First-principles data

## Si-Si bond rupture of SiH(OH)-Si under attack by water (with help from NH3) in aqueous solution, on an edge of a ten-atom cage of silicon with H caps, as on a (100) face (cluster model), 3 further explicit waters, etchant at 1 mol/L, direct path with no adduct
r2SCAN-D4/SMD//B3LYP-D4 results
remark: this method missed its lab check; the change with temperature is unreliable
log10 of the Eyring rate constant per bond (s⁻¹) at 80 °C and 1 M etchant: 5.9

## hexagonal La2O3 (P-3m1, No. 164), Hf replacing La, charge +1, on the O site with 4 La at 2.37 to 2.45 Å, atom: O with 4 La at 2.30 to 2.57 Å and 3 O at 2.85 to 2.87 Å, part of the defect
DFT (r2SCAN) results
QTAIM atomic charge of O in the ground state: -1.35 e

## a single Cl adatom on monolayer MoTe2
r2SCAN+rVV10 results
remark: this method missed its lab check on barriers
E_d (hopping, easiest direction): 0.118 eV

## polar orthorhombic HfO2 (Pca21, No. 29), N replacing O, on the O site with 3 Hf neighbours at a mean 2.10 Å, net spin 1 μB at charge +2 and 0 μB at charge +1, in a metastable form at charge +1
DD-r2SCAN results
remark: such barriers missed their lab check, and real ones can be far lower
classical electron capture barrier at charge +2 from the configuration coordinate diagram: 2.30 eV
Marcus barrier for electron capture in charge state +2: 1.82 eV
E_b,p (classical, CC diagram, q = +1 before capture): 0.33 eV
non-radiative hole-capture barrier by Marcus theory, starting from charge state +1: 0.31 eV

## (101) face of α-cristobalite (SiO2) bearing 4.9 single silanols (≡Si–OH) per square nanometre, reaction Zr-O-H* + TiCl4 → Zr-O-TiCl3* + HCl (next cycle's ligand exchange; following O-H* + ZrCl4 → O-ZrCl3* + HCl and then O-ZrCl3* + H2O → O-ZrCl2(OH)* + HCl and then O-ZrCl2(OH)* + H2O → O-ZrCl(OH)2* + HCl and then O-ZrCl(OH)2* + H2O → O-Zr(OH)3* + HCl; the grafted Zr is bonded to one O and one OH of the surface), 1.63 nm² cell
HSE06-D3(BJ)//r2SCAN+rVV10 results
remark: not checked against measurements
reactant adsorption energy (negative if bound): -1.56 eV
E(separated products) − E(separated reactants) at the best site found: -0.56 eV

## rutile SnO2, S replacing O, neutral, 1e20 defects/cm³, averaged over directions
PBEsol (partly with r2SCAN force constants) + T-matrix and Boltzmann transport results
remark: the same calculation in r2SCAN missed its lab check
lattice contribution to thermal conductivity at 300 K including boundary scattering with L_b = 20 nm: 9.28 W m⁻¹ K⁻¹
lattice contribution to thermal conductivity at 300 K including boundary scattering with L_b = 100 nm: 16.0 W m⁻¹ K⁻¹
lattice contribution to thermal conductivity at 300 K including boundary scattering with L_b = 1000 nm: 23.8 W m⁻¹ K⁻¹

## elementary step *CH3CH2I → *CH2CH2I + *H on Ir(111) in the presence of 1.9 adsorbed MeCp per nm², 1.61 nm² cell
rev-vdW-DF2 results
remark: not checked against measurements
energy of reaction with all species adsorbed separately: -0.01 eV

## decomposition of surface-bound Si2H6 to surface-bound SiH3SiH2 and H on Rh(211) with 5.6 coadsorbed Cl atoms per nm², 1.07 nm² cell
rev-vdW-DF2 results
remark: this method missed its lab check on clean surfaces' barriers; an adsorbed state may be short-lived; only a state on top of the layer, and a chemisorbed one may have been missed; it may split as it lands; the saddle has no imaginary mode on a rigid slab; the saddle is mainly another motion than the bond's breaking
activation energy (E_a) relative to the adsorbed reactant state: 0.09 eV

## beta-Si3N4 (P63/m, No. 176), interstitial Ta, net spin 3 μB at charge +2 and 2 μB at charge +1
hybrid DFT (HSE06) results
remark: such barriers missed their lab check, and real ones can be far lower
Marcus barrier for electron capture in charge state +2: 1.70 eV
E_b,p (classical, CC diagram, q = +1 before capture): 2.00 eV

## SiO2 (amorphous, Si:OH = 6:1, model formula Si36O75H6), reaction Si-OH + H2S → Si-SH + H2O of one molecule with one Si-OH bond, at one 1.61 Å bond picked as typical, with the attacked Si bonded to 4 O, and the leaving O to 1 H and 1 Si at an angle of 117° to the bond
r2SCAN on r2SCAN+rVV10 geometries results
remark: not checked against measurements; the glass is a bond-switching model
energy of the molecular precursor state relative to the gas-phase molecule plus the empty glass: 0.07 eV

## gas-phase dissociation GaMe3(py)⁺ → GaMe3⁺ + pyridine, py: pyridine
ωB97M-V//ωB97X-D3(BJ) results
remark: not checked against measurements
dissociation energy at 0 K: 1.91 eV

## Co(acac)3 adsorbed on Co/Si-terminated CoSi2(110), acac: acetylacetonate
RPBE//rev-vdW-DF2 results
remark: the same calculation in rev-vdW-DF2 missed its lab check
adsorption energy (negative values indicate binding): 1.55 eV
formation energy relative to Co(s), CH4(g), H2O(g) and H2(g): 20.69 eV